At the r²SCAN level, CaCo<sub>2</sub>Si<sub>2</sub> (I4/mmm) (uniaxial strain ∥ [110]: +2%) shows a lowest Γ-point phonon frequency excluding acoustic modes (imaginary reported as negative) of 204.5 cm^-1.